{"compound": "β-Ga2Se3", "space_group": "Cc", "method": "HSEsol", "E_f [eV per atom]": -0.70, "measured": "Ga2Se3 (phase not stated): formation enthalpy -405.85 kJ/mol (298 K)"}
{"compound": "KAsO2", "space_group": "#9", "method": "DFT (r2SCAN)", "E_f [eV per atom]": -1.65}
{"compound": "Rb2HgSnSe4", "space_group": "#121", "method": "DFT (r2SCAN)", "E_f [eV per atom]": -0.88}
{"compound": "CaPdSb", "space_group": "Pnma", "method": "r²SCAN+rVV10", "E_f [eV per atom]": -1.01}
{"compound": "Ni6AlSn", "space_group": "#123", "method": "DFT (r2SCAN)", "E_f [eV per atom]": -0.27}
{"compound": "Eu3Ir4Ge4", "space_group": "I-43m", "method": "DFT (r2SCAN)", "E_f [eV per atom]": -0.77}
{"compound": "Cr3Pt", "space_group": "Pm-3n", "method": "DFT (r2SCAN)", "E_f [eV per atom]": -0.15}
{"compound": "NiHf2N2", "space_group": "#139", "method": "DFT (r2SCAN)", "E_f [eV per atom]": -1.56}
{"compound": "Tl2MnSnTe4", "space_group": "#121", "method": "r²SCAN+rVV10", "E_f [eV per atom]": -0.39}
{"compound": "LaAuSb2", "space_group": "#129", "system": "nonmagnetic calculation", "method": "r²SCAN+rVV10", "E_f [eV per atom]": -0.87}
{"compound": "LiMnPO4", "space_group": "#9", "method": "r²SCAN+U", "E_f [eV per atom]": -2.50}
{"compound": "Zr2B", "space_group": "#166", "method": "DFT (r2SCAN)", "E_f [eV per atom]": -0.50}
{"compound": "YbPtIn", "space_group": "#189", "method": "DFT (r2SCAN)", "E_f [eV per atom]": -1.04}
{"compound": "Sb2(SO3)2(SO4)", "space_group": "#15", "method": "hybrid DFT (HSE06)", "E_f [eV per atom]": -1.21}
{"compound": "Li4Mn3O8", "space_group": "#12", "method": "r²SCAN+U", "E_f [eV per atom]": -2.08}
{"compound": "Fe5Co4Ge", "space_group": "#166", "method": "DFT (r2SCAN)", "E_f [eV per atom]": -0.18}
{"compound": "Ba3CrO5", "space_group": "#140", "method": "r²SCAN+U", "E_f [eV per atom]": -2.80}
{"compound": "Co2RhS4", "space_group": "Imma", "method": "DFT (r2SCAN)", "E_f [eV per atom]": -0.57}
{"compound": "Sc3MgIn4", "space_group": "#139", "method": "DFT (r2SCAN)", "E_f [eV per atom]": -0.47}
{"compound": "Sr2OTe", "space_group": "#129", "method": "DFT (r2SCAN)", "E_f [eV per atom]": -2.25}
{"compound": "Ca2NbO4", "space_group": "#55", "method": "r²SCANh", "E_f [eV per atom]": -3.10}
{"compound": "ordered Rb0.5K0.5OH", "space_group": "#4", "method": "r²SCAN+rVV10", "E_f [eV per atom]": -1.46}
{"compound": "ZrSe3", "space_group": "#11", "method": "r²SCAN+rVV10", "E_f [eV per atom]": -1.24}
{"compound": "ZnCrF5", "space_group": "C2/c", "method": "r²SCAN+U", "E_f [eV per atom]": -2.81}